FeTeSe (space group Pmn2₁, No. 31)
functional: PET-OMat-S (machine-learned potential)
volume: 18.9 Å³/atom

elpasolite YLiCs₂Cl₆ (space group Fm-3m, No. 225), uniaxial strain ∥ [001]: -2.4%, transverse dimensions constant
functional: GGA-PBE
remark: without LO-TO splitting
top optical phonon: 274 cm-1

Al₂CuRu (space group P4/mmm, No. 123)
functional: GGA-PBEsol
elastic constant C13: 137.5 GPa
elastic constant C33: 278.3 GPa
elastic constant C44: 126.3 GPa
Poisson's ratio (Hill average): 0.315
longitudinal speed of sound in a polycrystal: 6.313 km/s
transverse speed of sound in a polycrystal: 3.284 km/s

In2AlP2As (space group P3m1), +1.5% biaxial strain in the (0001) plane
functional: HSE06@PBE
calculated smallest direct gap: 1.307 eV

ordered In₀.₅Ga₀.₅N (space group Cm, No. 8), uniaxial [010] strain of +1.5%
functional: GGA-PBE
volume: 13.9 Å³/atom

Pt3NiSe4 (space group R3m), on the lattice of Pt3NiTe4
functional: rev-vdW-DF2
density of states within about 0.2 eV of the Fermi level: 0.624 states/eV per atom

Ti2VC2N (space group I4mm)
functional: WC
remark: doubtful: it includes the strain energy of another functional's geometry
energy of formation: -1.23 eV/atom

SnSiGe2 (space group P3m1), +2% biaxial strain in the (0001) plane
functional: GFN1-xTB (tight binding)
energy relative to the unstrained cell: 7.490 meV/atom
mean in-plane stress, positive in tension: 2.286 GPa